First-principles data

When the reaction Si-H* + HfCp(NMe2)3 → Si-NMe2* + HfH(C5H5)(NMe2)2 (ligand's swap with surface hydrogen) on Si(100)-(2×1), with one H on each dimer atom (1.18 nm² cell) is calculated with rev-vdW-DF2//r2SCAN+rVV10 (remark: not checked against measurements; a lower path may exist), the ΔE‡ (from the adsorbed state) is 1.25 eV, the saddle-point energy relative to the separated reactants is 0.62 eV, the ΔE‡_rev (adsorbed products) is 0.85 eV and the overall energy barrier including desorption (largest rise from any state to a later one) is 1.25 eV.
When the etch step (*NH)3SiF + HF(g) → (*NH)2SiF2 + *NH2 (HF breaking the Si-N back bond; NH in place of three of the site's O neighbours) on hydroxylated α-cristobalite SiO2(101) with 4.9 single silanols per nm² (1.63 nm² cell) is calculated with RPBE//r2SCAN+rVV10 (remark: r2SCAN+rVV10 missed its lab check on barriers), the barrier height measured from the adsorbed state is 1.10 eV, the transition-state energy vs. reactants at infinite separation is 0.73 eV and the reverse barrier is 0.62 eV.
We ran RPBE//r2SCAN+rVV10 on the reaction AlCH3(g) + H* → AlH(CH3)* (insertion in a surface bond) at a surface Si atom at a step's edge on H-covered 4H-SiC(000-1) with bilayer steps (2.62 nm² cell) (remark: not checked against measurements) and found that its ΔE‡ (from the adsorbed state) is 1.28 eV, its saddle-point energy relative to the separated reactants is 1.31 eV and its reverse barrier is 1.87 eV.
When the reaction nPrCOOH → C4H7O2* + H* (by O-H scission; nPrCOOH = butanoic acid) on a-Al2O3 with a surface OH coverage of 7.2 per nm² (1.11 nm² cell) is calculated with HSE06-D3(BJ)//r2SCAN+rVV10 (remark: r2SCAN+rVV10 missed its lab check on barriers; one patch of a glass that a learned potential made; the slab has a lower form), the barrier height measured from the adsorbed state is 0.39 eV and the E_TS − E(separated reactants) is -1.11 eV.
When the reaction O-H* + Ti(OiPr)4 → O-Ti(OiPr)3* + iPrOH (first ligand exchange) on monoclinic ZrO2(001) with a bridging hydroxyl coverage of 7.5 OH/nm² (1.07 nm² cell) is calculated with HSE06-D3(BJ)//r2SCAN+rVV10 (remark: r2SCAN+rVV10 missed its lab check on barriers; crowded by its periodic images), the ΔE‡ (from the adsorbed state) is 0.21 eV, the saddle-point energy relative to the separated reactants is -2.36 eV and the ΔE‡_rev (adsorbed products) is 0.00 eV.
When the reaction NH2* + H* → NH* + H2(g) (elimination from an adsorbed fragment; the group's H leaves with the other site's H) at two neighbouring top atoms (Al-NH2 and Al-H) on H-terminated AlN(0001) apart from the reaction site (H on three top atoms in four, 1.00 nm² cell) is calculated with r2SCAN+rVV10 (remark: not checked against measurements; the surface rearranged as it relaxed), the barrier height is 1.38 eV and the ΔE‡_rev (adsorbed products) is 0.83 eV.
When the reaction EtOH → OEt* + H* (by O-H scission; EtOH = ethanol) on a-MoO3 surface (4.1 OH nm⁻²) representing the native oxide of molybdenum (1.46 nm² cell) is calculated with ωB97M-V//r2SCAN+rVV10 (remark: r2SCAN+rVV10 missed its lab check on barriers; a lower path may exist; one patch of a glass that a learned potential made), the barrier height measured from the adsorbed state is 1.17 eV and the E_TS − E(separated reactants) is 0.15 eV.
We ran RPBE//r2SCAN+rVV10 on the etch step *TiF + HF(g) → *TiF-F + H (on 1 O) (HF splitting its H-F bond; once the site has reacted with 1 HF) on bare anatase TiO2(101) surface (1.16 nm² cell) (remark: not checked against measurements) and found that its barrier height measured from the adsorbed state is 0.62 eV, its transition-state energy vs. reactants at infinite separation is 0.40 eV and its reverse barrier is 0.04 eV.
When the reaction RuO4 → RuO3* + O* (dissociative adsorption) on adsorbate-free Ru(0001) (1.01 nm² cell) is calculated with r2SCAN+rVV10 (remark: this method missed its lab check on barriers; a lower path may exist; no saddle was found), the energy barrier measured from the start of the path is 0.00 eV.
When the reaction SiH2Cl2(g) → SiH2Cl* + Cl* (dissociative adsorption) at the two atoms of one dimer (bare Si and bare Si) on strained Si0.5Ge0.5(001)-(2×1):H, lattice-matched in plane to Si (−2.0%), with the reaction site excluded from the H coverage (2.36 nm² cell) is calculated with HSE06-D3(BJ)//r2SCAN+rVV10 (remark: r2SCAN+rVV10 missed its lab check on barriers; one random arrangement of the alloy), the ΔE‡ (from the adsorbed state) is 0.04 eV, the saddle-point energy relative to the separated reactants is -0.50 eV, the reverse barrier is 2.06 eV and the overall barrier height, largest energy difference between any state and a later, higher one is 0.04 eV.
When the reaction C5H7O2* + H2 → Hacac + H* at a full inhibitor layer of acetylacetone (enol) (bound by Hacac + NH2* → C5H7O2* + NH3; 3.4 per nm²) on amorphous Si3N4, surface groups: 4.3 NH2/nm² + 4.3 NH/nm² (1.16 nm² cell) is calculated with rev-vdW-DF2//r2SCAN+rVV10 (remark: r2SCAN+rVV10 missed its lab check on layers' densities and losses; a higher saddle may lie on the way; its edge-sharing tetrahedra may be unusually reactive; one patch of a glass that a learned potential made; the slab has a lower form), the barrier height measured from the adsorbed state is 1.98 eV and the E_TS − E(separated reactants) is 1.89 eV.
We ran RPBE//r2SCAN+rVV10 on the reaction Si(OH)(OtBu)3 → Si(OH)(OtBu)2* + OtBu* (Si(OH)(OtBu)3 = tris(tert-butoxy)(hydroxy)silane) on clean tungsten (110) surface (1.13 nm² cell) (remark: r2SCAN+rVV10 missed its lab check on barriers; crowded by its periodic images; the adsorbed molecule has a nearly broken bond) and found that its barrier height measured from the adsorbed state is 0.11 eV.
We ran rev-vdW-DF2//r2SCAN+rVV10 on the reaction MoOCl4 → MoOCl3* + Cl* on clean TiN (100) facet (1.16 nm² cell) (remark: r2SCAN+rVV10 missed its lab check on barriers; other bonds change too; the adsorbed molecule has a nearly broken bond) and found that its barrier height measured from the adsorbed state is 0.57 eV.
We ran ωB97M-V//r2SCAN+rVV10 on the reaction O-H* + MoO2Cl2 → O-MoO2Cl* + HCl on a-HfO2 with a surface OH coverage of 6.7 per nm² (1.19 nm² cell) (remark: r2SCAN+rVV10 missed its lab check on barriers; a lower path may exist; one patch of a glass that a learned potential made) and found that its barrier height measured from the adsorbed state is 0.77 eV and its E_TS − E(separated reactants) is -1.09 eV.
When the reaction SiH2Cl2(g) → SiH2Cl* + Cl* (dissociative adsorption) at the two atoms of one dimer (bare Si and bare Si) on otherwise H-covered Si0.25Ge0.75(001)-2×1 (2.51 nm² cell) is calculated with r2SCAN+rVV10 (remark: this method missed its lab check on barriers; one random arrangement of the alloy), the ΔE‡ (from the adsorbed state) is 0.11 eV, the saddle-point energy relative to the separated reactants is -0.30 eV, the reverse barrier is 2.06 eV and the overall barrier height, largest energy difference between any state and a later, higher one is 0.11 eV.
When the etch step Cl2(g) → Cl (on 1 O and 1 Ti) + Cl (on 1 Ti) (Cl2 breaking its Cl-Cl bond) on pristine tetragonal SrTiO3(001) with TiO2 termination (1.21 nm² cell) is calculated with RPBE//r2SCAN+rVV10 (remark: not checked against measurements; a lower path may exist), the barrier height measured from the adsorbed state is 0.54 eV, the transition-state energy vs. reactants at infinite separation is 0.42 eV and the reverse barrier is 0.75 eV.
When the reaction pyridine → C5H4N* + H* (by C-H scission) on Cu2O(100) with 5.6 bridging OH per nm² (a model of copper's native oxide) (1.43 nm² cell) is calculated with optB88-vdW//r2SCAN+rVV10 (remark: r2SCAN+rVV10 missed its lab check on barriers), the barrier height measured from the adsorbed state is 1.69 eV and the E_TS − E(separated reactants) is 0.92 eV.
When the etch step CF4(g) → CF3 (on 1 O) + F (on 2 In) (CF4 breaking its C-F bond) on In2O3(111) (bixbyite, Ia-3, clean surface) (1.78 nm² cell) is calculated with RPBE//r2SCAN+rVV10 (remark: not checked against measurements), the barrier height ΔE‡ above the adsorbed pre-reaction complex is 2.15 eV, the relative TS energy (separated reactants = 0) is 2.31 eV, the reverse barrier is 3.64 eV and the ΔE‡_overall (maximum of E_j − E_i with state j after state i) is 2.31 eV.
We ran rev-vdW-DF2//r2SCAN+rVV10 on the reaction Si(OH)(OtBu)3 → Si(OH)(OtBu)2* + OtBu* (Si(OH)(OtBu)3 = tris(tert-butoxy)(hydroxy)silane) on clean molybdenum (110) surface (1.12 nm² cell) (remark: r2SCAN+rVV10 missed its lab check on barriers; crowded by its periodic images; the adsorbed molecule has a nearly broken bond) and found that its barrier height measured from the adsorbed state is 0.19 eV.
When the reaction aniline → NHPh* + H* (by N-H scission) on bare WC(0001), ending in W (0.88 nm² cell) is calculated with r2SCAN+rVV10 (remark: this method missed its lab check on barriers), the barrier height measured from the adsorbed state is 0.98 eV and the E_TS − E(separated reactants) is -2.33 eV.
When the ligand transfer F* + Si(CH3)4 → CH3* + SiF(CH3)3, which hands CH3 to a top Al atom (originally bonded to 5 F) on α-AlF3(01-12) at its fivefold site (1.92 nm² cell) is calculated with r2SCAN+rVV10 (remark: this method missed its lab check on barriers), the barrier height measured from the adsorbed state is 1.27 eV, the transition-state energy vs. reactants at infinite separation is 0.33 eV, the barrier for the reverse step, starting from the adsorbed products is 0.93 eV and the overall barrier including desorption (largest rise from any state to a later one) is 2.14 eV.
When the reaction SiMe3(NMe2) → SiMe3* + NMe2* (SiMe3(NMe2) = (dimethylamino)trimethylsilane) on amorphous InGaZnO4 with 6.9 OH per nm² (1.16 nm² cell) is calculated with optB88-vdW//r2SCAN+rVV10 (remark: r2SCAN+rVV10 missed its lab check on barriers; a lower path may exist; one patch of a glass that a learned potential made; the slab has a lower form), the barrier height measured from the adsorbed state is 0.86 eV and the E_TS − E(separated reactants) is -0.30 eV.